| Formula | Symmetry | Functional | Interband ε2 (0.5 eV) | Interband ε2 (0.75 eV) | Interband ε2 (1 eV) | Interband ε2 (1.25 eV) | Interband ε2 (1.5 eV) | Interband ε2 (2 eV) |
|---|---|---|---|---|---|---|---|---|
| Nb5Ir4Zn | P4/mmm | DFT-r2SCAN | 74 | 41 | 28 | 14 | 14 | 26 |
| Y8GeP3Te4 | R-3m | r2SCAN+rVV10 | 2.0 | 1.0 | 0.94 | 0.82 | 5.3 | 7.0 |
| monoclinic La2Cu7Al3 | #10 | DFT-r2SCAN | 95 | 59 | 38 | 26 | 19 | 11 |
| cubic LiMg2Ga | #225 | DFT-r2SCAN | 20 | 3.0 | 0.75 | 12 | 51 | 66 |